Computed values

Compound, Theory, Remark, Reaction energy (each species adsorbed separately) [eV]
reaction Ti(cyclo[CCHCHCHCH])* → Ti* + cyclo[CCHCHCHCH]* on Al-terminated γ-TiAl(110), optB88-vdW//rev-vdW-DF2, this method puts whole depositions too far uphill, 1.80